According to SevenNet-0 (machine-learned potential), CuGaS<sub>2</sub> (copper thiogallate) (Ima2) has a v<sub>t</sub> (polycrystal) of 2.402 km/s and a Debye temperature from elastic wave velocities of 299.4 K. In the lab, CuGaS2 (I-42d) shows a Debye temperature of 356 K (T to 0 K limit).
At the rev-vdW-DF2 level, GaHgCl<sub>4</sub> (P-1) (-2.4% uniaxial strain along [100]) shows an E<sub>strain</sub> of 1.089 meV per atom and a uniaxial stress σ (positive in tension) of -0.432 GPa.
At the mBJ level, Ba<sub>3</sub>As<sub>2</sub>S<sub>8</sub> (P-3m1) (-0.75% biaxial strain in the (0001) plane) shows a CBM effective mass of 0.46 m_e.
According to DFT (PBEsol), CuTbAs<sub>2</sub> (P4/nmm) (-0.75% biaxial strain in the (001) plane) has a net magnetization of 1.5 μB/atom.